Calculated properties

| Crystal | Symmetry | Case | Theory | Remark | Result | measured |
|---|---|---|---|---|---|---|
| tetragonal TiBaO3 | - | - | r²SCAN | doubtful | lowest optical phonon at the zone centre (negative if imaginary) -127.7 cm⁻¹ | - |
| SiGe | Pmma | -1.2% equibiaxial strain in (100) | GFN1-xTB (tight binding) | - | lowest optical phonon at the zone centre (negative if imaginary) 78.35 cm⁻¹ | - |
| NbTaN2 | Imm2 | - | PBE | - | lowest optical phonon at the zone centre (negative if imaginary) 190.1 cm⁻¹ | - |
| IrO2 | P42/mnm | +2% uniaxial strain along [001] | PBEsol | - | lowest optical phonon at the zone centre (negative if imaginary) 179.6 cm⁻¹ | - |
| Al6SbAs5 | P3m1 | - | GFN1-xTB (tight binding) | - | lowest optical phonon at the zone centre (negative if imaginary) -29.19 cm⁻¹ | - |
| Ga2AlP2As | P3m1 | - | MACE-MPA-0+D3(BJ) (machine-learned potential) | - | lowest optical phonon at the zone centre (negative if imaginary) 65.72 cm⁻¹ | - |
| hcp Cd | P63/mmc | -1% equibiaxial strain in (0001) | MACE-MPA-0 (machine-learned potential) | - | lowest optical phonon at the zone centre (negative if imaginary) 29.59 cm⁻¹ | - |
| LuSi2NbO8 | I-4m2 | - | PBE | - | lowest optical phonon at the zone centre (negative if imaginary) 126.9 cm⁻¹; mean electronic relative permittivity 4.533; long-wavelength refractive index (mean over directions) 2.129; birefringence (extraordinary less ordinary index) 0.091 | - |
| Co7FeNi8 | Fmmm | - | MACE-MPA-0 (machine-learned potential) | - | lowest optical phonon at the zone centre (negative if imaginary) 110.7 cm⁻¹ | - |
| Hg2SeTe | P-4m2 | +3.6% shear deformation between [110] and [001] | PET-OMat-S+D3(BJ) (machine-learned potential) | - | lowest optical phonon at the zone centre (negative if imaginary) 11.90 cm⁻¹ | - |
| Ge5Si | P3m1 | - | Tersoff (force field) | - | lowest optical phonon at the zone centre (negative if imaginary) 93.85 cm⁻¹ | - |
| macedonite (TiPbO3) | - | - | PBEsol | - | lowest optical phonon at the zone centre (negative if imaginary) 89.30 cm⁻¹; mean electronic relative permittivity 7.190; long-wavelength refractive index (mean over directions) 2.681; birefringence (extraordinary less ordinary index) -0.111 | electronic permittivity = 7 (300 K), refractive index = 2.75 (tetragonal, at 589 nm) |
| CuRuWTi | P4mm | - | PBE | - | lowest optical phonon at the zone centre (negative if imaginary) 161.0 cm⁻¹ | - |
| Al2PAs | R3m | - | LDA | - | lowest optical phonon at the zone centre (negative if imaginary) 85.97 cm⁻¹ | - |
| Al2PSb | P3m1 | -1% uniaxial strain along [11-20] | r²SCAN | - | lowest optical phonon at the zone centre (negative if imaginary) 75.68 cm⁻¹ | - |
| TaSb2PO10 | Amm2 | - | PET-OMat-S (machine-learned potential) | - | lowest optical phonon at the zone centre (negative if imaginary) -244.5 cm⁻¹ | - |